Calculated properties

When one H2 molecule in ordinary-density a-SiO2 constructed with a bond-switching algorithm (at one cell's bottleneck, in a ring of 9 Si and 9 O atoms, centred 2.13 Å from the nearest atom of the undisturbed glass, closest contact H to O 2.24 Å) is calculated with transition-state theory on r2SCAN+rVV10 (remark: this method missed its lab check on average over such films; the glass is a bond-switching model; uncertain by an order of magnitude or more; this model of silica is too open, and so too permeable), the log10 of that cell's dilute-gas permeability in mol/(m s Pa) at 25 °C is -21.1, the log10 of that cell's dilute-gas permeability in mol/(m s Pa) at 200 °C is -18.0, the log10 of that cell's dilute-gas permeability in mol/(m s Pa) at 400 °C is -16.4 and the log10 of that cell's dilute-gas permeability in mol/(m s Pa) at 900 °C is -14.7.